Within HSE06@PBE, collinsite (Ca2MgH4P2O10) is found to have a theoretical direct gap E_g,dir of 7.636 eV.